Q: What does r²SCAN give for the complex formed by Ta replacing W and Cl replacing Se in 2H-WSe2 [P6_3/mmc, no. 194] (2H structure, lattice parameters fixed at measured values, net charge 0)?
A: The Bader charge of W (mean over 2 atoms 4.2 Å from the defect's centre) is 1.06 e, the Bader charge of Se (mean over 2 atoms 4.2 Å from the defect's centre) is -0.54 e and the Bader charge of Se (one atom 4.8 Å from the defect's centre) is -0.52 e.

Q: What does r2SCAN on r2SCAN+rVV10 geometries give for a surface W atom (bonded to 10 W, and to Co of the adsorbate; level with the adsorbate-free surface's top heavy atom; one of 4 alike) beside the adsorbed product of the step CoCp2 → Co(C5H5)* + C5H5* on bare W(110) (coverage 0.88 per nm²) (remark: the product may have lower forms)?
A: The Bader charge of W (ground state) is 0.11 e, the Bader charge of W (with the core hole, counting its charge) is -0.51 e and the range of the initial-state W 4f7/2 shifts over the like atoms (highest less lowest) is 0.08 eV.